With MS2, we obtain for ferroelectric LiNbO3 [R3c] a formation enthalpy of -2.6 eV per atom. Measurements on it find a formation enthalpy of -1365.2 kJ/mol, or -2.8299 eV/atom (hexagonal, 298 K).

Calculations on Fr$_{2}$TlScCl$_{6}$ [#225] with PET-MAD-S 1.6+D3(BJ) (machine-learned potential) yield a formation enthalpy of -2.2 eV per atom.

Calculations on CoAl$_{2}$ [#123] with r2SCAN yield a formation enthalpy of -0.4 eV per atom.

Calculations on orthorhombic perovskite barium metaplumbate with vdW-DF-cx yield a formation enthalpy of -1.9 eV per atom.